First-principles data

r2SCAN+rVV10 run on barium hexafluorostannate [R3̄, No. 148] finished: electron density-of-states effective mass = 0.64 m_0, density of states effective mass of holes mdh = 28.71 m_0, smallest vertical gap to the next band up among states near the conduction band edge = 4.30 eV, lightest principal electron mass = 0.65 m_0, heaviest principal electron mass = 0.66 m_0, energy separation between the CBM and the opposite-spin conduction band edge = 0.00 eV
r2SCAN, without spin-orbit coupling, at 300 K run on CsGaSe₂ [C2/c, No. 15] finished: electron density-of-states effective mass = 1.92 m_0, density of states effective mass of holes mdh = 3.42 m_0
a calculation of effective masses (r2SCAN on HSE06's structure, without spin-orbit coupling) run on SiC [Pnnm] finished: electron density-of-states effective mass = 0.59 m_0, density of states effective mass of holes mdh = 1.58 m_0, avg. mh* = 1.14 m_0, smallest vertical gap to the next band up among states near the conduction band edge = 0.51 eV, lightest principal electron mass = 0.28 m_0, heaviest principal electron mass = 0.44 m_0 [measured: SiC (4H, P63mc): hole mass 1 m_e (density-of-states); SiC (phase not stated): electron mass 0.6 m_e (mean value)]
r2SCAN+rVV10 run on La₄O₄SeS₂ [Amm2, No. 38] finished: electron density-of-states effective mass = 0.89 m_0, density of states effective mass of holes mdh = 1.64 m_0, smallest vertical gap to the next band up among states near the conduction band edge = 0.55 eV, lightest principal electron mass = 0.17 m_0, heaviest principal electron mass = 2.73 m_0, energy separation between the CBM and the opposite-spin conduction band edge = 0.00 eV
r2SCAN, without spin-orbit coupling, at 300 K run on Be₄ZrN₄ [P4/nbm, No. 125] finished: electron density-of-states effective mass = 5.14 m_0, density of states effective mass of holes mdh = 2.11 m_0
a calculation of effective masses (r2SCAN on HSE06's structure, without spin-orbit coupling) run on MgBe₃S₄ [P6₃mc, No. 186] finished: electron density-of-states effective mass = 0.80 m_0, density of states effective mass of holes mdh = 2.38 m_0, avg. mh* = 1.45 m_0, smallest vertical gap to the next band up among states near the conduction band edge = 1.01 eV, lightest principal electron mass = 0.35 m_0, heaviest principal electron mass = 0.60 m_0
r2SCAN run on Ga(OH)₂F [C2, No. 5] finished: electron density-of-states effective mass = 0.42 m_0, density of states effective mass of holes mdh = 11.15 m_0, smallest vertical gap to the next band up among states near the conduction band edge = 4.65 eV, lightest principal electron mass = 0.39 m_0, heaviest principal electron mass = 0.44 m_0, energy separation between the CBM and the opposite-spin conduction band edge = 0.00 eV
a calculation of effective masses (r2SCAN on HSE06's structure, without spin-orbit coupling) run on Bi4Ge3O12 [I-43d] finished: electron density-of-states effective mass = 6.92 m_0, density of states effective mass of holes mdh = 3.95 m_0, avg. mh* = 3.00 m_0, smallest vertical gap to the next band up among states near the conduction band edge = 0.00 eV, lightest principal electron mass = 1.75 m_0, heaviest principal electron mass = 1.75 m_0
a calculation of effective masses (r2SCAN on HSE06's structure, without spin-orbit coupling) run on MgBe₇Si₈N₁₆ [P1, No. 1] finished: electron density-of-states effective mass = 0.85 m_0, density of states effective mass of holes mdh = 4.36 m_0, avg. mh* = 2.45 m_0, smallest vertical gap to the next band up among states near the conduction band edge = 0.17 eV, lightest principal electron mass = 0.39 m_0, heaviest principal electron mass = 0.69 m_0
r2SCAN+rVV10 run on Li3SbAs2O9 [P-3] finished: electron density-of-states effective mass = 0.64 m_0, density of states effective mass of holes mdh = 13.96 m_0, smallest vertical gap to the next band up among states near the conduction band edge = 0.49 eV, lightest principal electron mass = 0.49 m_0, heaviest principal electron mass = 1.46 m_0, energy separation between the CBM and the opposite-spin conduction band edge = 0.00 eV
r2SCAN+rVV10, without spin-orbit coupling, at 300 K run on Rb₂Ge₂Se₅ [I4̄2m, No. 121] finished: electron density-of-states effective mass = 0.42 m_0, density of states effective mass of holes mdh = 1.25 m_0
r2SCAN run on beryllium silicon nitride [P4₁2₁2, No. 92] finished: electron density-of-states effective mass = 0.80 m_0, density of states effective mass of holes mdh = 1.53 m_0, smallest vertical gap to the next band up among states near the conduction band edge = 0.13 eV, lightest principal electron mass = 0.45 m_0, heaviest principal electron mass = 0.64 m_0, energy separation between the CBM and the opposite-spin conduction band edge = 0.00 eV
r2SCAN+rVV10 run on RbKBi(BO₃)(CO₃) [R3̄m, No. 166] finished: electron density-of-states effective mass = 1.31 m_0, density of states effective mass of holes mdh = 3.18 m_0, smallest vertical gap to the next band up among states near the conduction band edge = 0.33 eV, lightest principal electron mass = 0.53 m_0, heaviest principal electron mass = 0.98 m_0, energy separation between the CBM and the opposite-spin conduction band edge = 0.00 eV
a calculation of effective masses (r2SCAN on HSE06's structure, without spin-orbit coupling) run on Zn₃Al₄O₉ [R3m, No. 160] finished: electron density-of-states effective mass = 0.42 m_0, density of states effective mass of holes mdh = 4.39 m_0, avg. mh* = 3.08 m_0, smallest vertical gap to the next band up among states near the conduction band edge = 0.61 eV, lightest principal electron mass = 0.38 m_0, heaviest principal electron mass = 0.61 m_0
r2SCAN+rVV10 run on InVI3 [P63/mmc] finished: electron density-of-states effective mass = 1.70 m_0, density of states effective mass of holes mdh = 7.38 m_0, smallest vertical gap to the next band up among states near the conduction band edge = 0.00 eV, lightest principal electron mass = 0.56 m_0, heaviest principal electron mass = 0.95 m_0, energy separation between the CBM and the opposite-spin conduction band edge = 0.00 eV
r2SCAN run on YAgScGaO₅ [P31m, No. 157] finished: electron density-of-states effective mass = 0.50 m_0, density of states effective mass of holes mdh = 12.95 m_0, smallest vertical gap to the next band up among states near the conduction band edge = 1.06 eV, lightest principal electron mass = 0.39 m_0, heaviest principal electron mass = 0.58 m_0, energy separation between the CBM and the opposite-spin conduction band edge = 0.00 eV
r2SCAN+rVV10 run on TlGa3(BO3)4 [P2/c] finished: electron density-of-states effective mass = 0.66 m_0, density of states effective mass of holes mdh = 2.42 m_0, smallest vertical gap to the next band up among states near the conduction band edge = 1.40 eV, lightest principal electron mass = 0.54 m_0, heaviest principal electron mass = 1.02 m_0, energy separation between the CBM and the opposite-spin conduction band edge = 0.00 eV
r2SCAN run on Mg₂ZnO₃ [Cmcm, No. 63] finished: electron density-of-states effective mass = 0.33 m_0, density of states effective mass of holes mdh = 3.93 m_0, smallest vertical gap to the next band up among states near the conduction band edge = 2.53 eV, lightest principal electron mass = 0.32 m_0, heaviest principal electron mass = 0.35 m_0, energy separation between the CBM and the opposite-spin conduction band edge = 0.00 eV
r2SCAN+rVV10 run on Sn(SeO4)2 [P-3] finished: electron density-of-states effective mass = 0.50 m_0, density of states effective mass of holes mdh = 10.28 m_0, smallest vertical gap to the next band up among states near the conduction band edge = 2.10 eV, lightest principal electron mass = 0.51 m_0, heaviest principal electron mass = 0.52 m_0, energy separation between the CBM and the opposite-spin conduction band edge = 0.00 eV
r2SCAN+rVV10 run on AlGe₂AsO₈ [C2/c, No. 15] finished: electron density-of-states effective mass = 0.32 m_0, density of states effective mass of holes mdh = 3.77 m_0, smallest vertical gap to the next band up among states near the conduction band edge = 2.09 eV, lightest principal electron mass = 0.31 m_0, heaviest principal electron mass = 0.35 m_0, energy separation between the CBM and the opposite-spin conduction band edge = 0.00 eV
r2SCAN+rVV10 run on InGa₂AlO₆ [Pna2₁, No. 33] finished: electron density-of-states effective mass = 0.28 m_0, density of states effective mass of holes mdh = 16.01 m_0, smallest vertical gap to the next band up among states near the conduction band edge = 2.13 eV, lightest principal electron mass = 0.28 m_0, heaviest principal electron mass = 0.29 m_0, energy separation between the CBM and the opposite-spin conduction band edge = 0.00 eV
r2SCAN+rVV10 run on zinc silicate-II finished: electron density-of-states effective mass = 0.35 m_0, density of states effective mass of holes mdh = 15.07 m_0, smallest vertical gap to the next band up among states near the conduction band edge = 3.81 eV, lightest principal electron mass = 0.35 m_0, heaviest principal electron mass = 0.38 m_0, energy separation between the CBM and the opposite-spin conduction band edge = 0.00 eV
r2SCAN+U+rVV10, without spin-orbit coupling, at 300 K run on Na₃Ni₂TaO₆ [C2/m, No. 12] finished: electron density-of-states effective mass = 5.21 m_0, density of states effective mass of holes mdh = 4.65 m_0
a calculation of effective masses (r2SCAN on HSE06's structure, without spin-orbit coupling) run on BeBCN₃ [P6₃/m, No. 176] finished: electron density-of-states effective mass = 0.53 m_0, density of states effective mass of holes mdh = 4.62 m_0, avg. mh* = 1.44 m_0, smallest vertical gap to the next band up among states near the conduction band edge = 0.30 eV, lightest principal electron mass = 0.27 m_0, heaviest principal electron mass = 2.15 m_0
r2SCAN+rVV10 run on Na3Pr2YO6 [Fddd] finished: electron density-of-states effective mass = 0.43 m_0, density of states effective mass of holes mdh = 8.80 m_0, smallest vertical gap to the next band up among states near the conduction band edge = 0.05 eV, lightest principal electron mass = 0.35 m_0, heaviest principal electron mass = 0.48 m_0, energy separation between the CBM and the opposite-spin conduction band edge = 0.00 eV
r2SCAN+rVV10 run on SnGe4O(AsO4)6 [R-3] finished: electron density-of-states effective mass = 0.46 m_0, density of states effective mass of holes mdh = 6.30 m_0, smallest vertical gap to the next band up among states near the conduction band edge = 1.64 eV, lightest principal electron mass = 0.47 m_0, heaviest principal electron mass = 0.48 m_0, energy separation between the CBM and the opposite-spin conduction band edge = 0.00 eV
r2SCAN+rVV10 run on Sc₂AlSb₃O₁₂ [P2₁/c, No. 14] finished: electron density-of-states effective mass = 0.44 m_0, density of states effective mass of holes mdh = 1.84 m_0, smallest vertical gap to the next band up among states near the conduction band edge = 0.63 eV, lightest principal electron mass = 0.39 m_0, heaviest principal electron mass = 0.53 m_0, energy separation between the CBM and the opposite-spin conduction band edge = 0.00 eV
r2SCAN+rVV10 run on GeSi₂O₆ [Pbcn, No. 60] finished: electron density-of-states effective mass = 0.43 m_0, density of states effective mass of holes mdh = 3.48 m_0, smallest vertical gap to the next band up among states near the conduction band edge = 0.75 eV, lightest principal electron mass = 0.43 m_0, heaviest principal electron mass = 0.45 m_0, energy separation between the CBM and the opposite-spin conduction band edge = 0.00 eV
r2SCAN run on MgZn₂Be₃S₆ [Pna2₁, No. 33] finished: electron density-of-states effective mass = 1.92 m_0, density of states effective mass of holes mdh = 1.52 m_0, lightest principal electron mass = 0.43 m_0, heaviest principal electron mass = 2.84 m_0, energy separation to the next conduction band at the CBM = 0.02 eV, smallest principal effective mass of holes = 0.95 m_0
r2SCAN, without spin-orbit coupling, at 300 K run on Mg4Zn3O7 [I4/mmm] finished: electron density-of-states effective mass = 0.30 m_0, density of states effective mass of holes mdh = 3.82 m_0
a calculation of effective masses (r2SCAN on HSE06's structure, without spin-orbit coupling) run on zinc silicon nitride [P3m1, No. 156] finished: electron density-of-states effective mass = 0.33 m_0, density of states effective mass of holes mdh = 5.46 m_0, avg. mh* = 1.52 m_0, smallest vertical gap to the next band up among states near the conduction band edge = 4.22 eV, lightest principal electron mass = 0.21 m_0, heaviest principal electron mass = 0.43 m_0
r2SCAN+rVV10 run on DyAg₃Te₃ [R3̄, No. 148] finished: electron density-of-states effective mass = 0.27 m_0, density of states effective mass of holes mdh = 0.85 m_0, smallest vertical gap to the next band up among states near the conduction band edge = 0.49 eV, lightest principal electron mass = 0.13 m_0, heaviest principal electron mass = 0.47 m_0, energy separation between the CBM and the opposite-spin conduction band edge = 0.00 eV